DFT results

At the HSE06 on r²SCAN geometries level, an In atom (bonded to 6 O; 2.67 Å from the defect) at interstitial H (charge -1; as a hydroxyl; nearest metals In at 2.7 Å, In at 2.8 Å, Zn at 2.9 Å, In at 3.2 Å and In at 3.3 Å) in amorphous In-Ga-Zn-O (In:Ga:Zn = 10:1:1) (remark: such values missed their lab check, which had only other elements; a learned potential made the glass; it may ionize in a larger cell; metals trap two of the electrons, and in HSE06 such forms are almost never as stable as charge +1) shows a ¹¹⁵In nuclear quadrupole coupling constant (C_Q) of 192 MHz. At the LAK on r²SCAN geometries level, an In atom (with a share of the trapped electrons; neighbours O at 2.15, 2.20, 2.26, 2.37 and 2.51 Å; nearest metal Ga at 2.81 Å; 1.71 Å from the defect) at an O vacancy with one H 2.6 Å away (charge -1; as H on metal; the missing O was bonded to 3 In and 1 Zn; the metals nearest to the vacant site are Ga at 1.7 Å, In at 1.7 Å, In at 2.5 Å, In at 2.9 Å and Zn at 3.2 Å) in amorphous In-Ga-Zn-O (In:Ga:Zn = 4:1:1) (remark: such values missed their lab check, which had only other elements; a learned potential made the glass; metals trap two of the electrons, and in HSE06 such forms are almost never as stable as charge +1) shows a ¹¹⁵In nuclear quadrupole coupling constant (C_Q) of -205 MHz and an EFG asymmetry parameter η of 0.28.